Within Stillinger-Weber (force field), ordered CdS$_{0.75}$Se$_{0.125}$Te$_{0.125}$ (R3m) is found to have an average volume per atom of 26.2 Å^3/atom.